Simulation summary

At the GGA-PBEsol level, intermetallic SrPdIn$_{3}$Ga (Cm, monoclinic) shows a cell volume per atom of 23 Å3/atom.